Calculated properties

Within PBEsol ΔSCF on r2SCAN+rVV10 geometries, a Hf atom (in C7H12HfNO; bonded to N, O and 5 C, and to 2 O of the surface) of the adsorbed product of the step O-Hf(C5H5)(NMe2)2* + H2O → O-Hf(C5H5)(NMe2)(OH)* + HNMe2 (earlier: HfCp(NMe2)3 binds at O-H and loses NMe2 as HNMe2) on am-HfO2 with a surface OH concentration of 6.7 per nm² (coverage = 0.84/nm2) (remark: its lab check passed, but had no case like this; one small patch, and a learned potential made the glass; its calibration, in a metal, may not carry over; the product may have lower forms; less sure for a transition metal in a compound) is found to have an E_B(Hf 4f7/2) (adsorbate-free surface E_vac = 0, calibrated to one experimental line) of 20.08 eV.